Calculated properties

r2SCAN meta-GGA gives the FeNiB2 (010) surface (#26) (d_slab = 7.9 Å) (remark: doubtful) a work function φ of 5.19 eV.
r2SCAN meta-GGA predicts that SbVO4 (I-4m2) (remark: not the ground state) has a volume of 12.2 Å³/atom.
PET-OMat-S (machine-learned potential) gives an In-on-Cd substitution (In_Cd) in CdAl2SO3 (#166) (1 out of 4) a substitution energy E_sub of 0.20 eV.
DFT (PBEsol) gives a two-dimensional (2D) nanosheet of GeC an electron affinity of 2.83 eV.
DFT (PBE) gives CeZrO2S2 (#160) (remark: doubtful) a CBM effective mass of 3.23 m_0.
DFT (PBEsol) predicts that a Pb-on-Al substitution (Pb_Al) in MoAlB (#15) (1 out of 10) has a density of states within about 0.4 eV of the Fermi energy of 0.263 states/eV per atom.
PET-OMAD-S (machine-learned potential) gives the Ge2SiC (11-20) surface (#160) (d_slab = 5.3 Å) a surface energy γ of 1.01 J m-2.
optB88-vdW gives the CrB-type ScSi (100) surface (d_slab = 7.9 Å) a work function φ of 4.24 eV.
DFT (PBEsol) gives a two-dimensional (2D) nanosheet of W2MoTe3SSe2 (remark: doubtful) a CBM effective mass of 0.52 m_0.
PBE+rVV10L predicts that a thin (100)-oriented layer of MnAlGe (t ≈ 10 Å, outermost Mn atoms replaced with Fe) has a work function φ of 4.57 eV.
DFT (PBE) gives a two-dimensional (2D) nanosheet of ordered InBr0.75Cl0.25 (remark: doubtful) an ionisation energy of 4.87 eV.
In experiments on Fe (Im-3m), the mean surface energy is 2.1 J/m² (generally measured just below the melting point). DFT (PBE) gives the Fe (111) surface (#225) (d_slab = 11.8 Å) (remark: doubtful) a surface energy γ of 2.74 J m-2.